First-principles data

Be on Si's site next to P on C's site in 4H-SiC (P63mc) (in its lowest form at each charge) was studied in HSE06 (remark: not checked against measurements), where its lowest principal value of the elastic dipole (positive if it expands the crystal) (charge -1, Fermi level at the valence band top) equals 11.3 eV, its middle principal value of the elastic dipole (positive if it expands the crystal) (charge -1, Fermi level at the valence band top) equals 12.2 eV and its highest principal value of the elastic dipole (positive if it expands the crystal) (charge -1, Fermi level at the valence band top) equals 16.2 eV.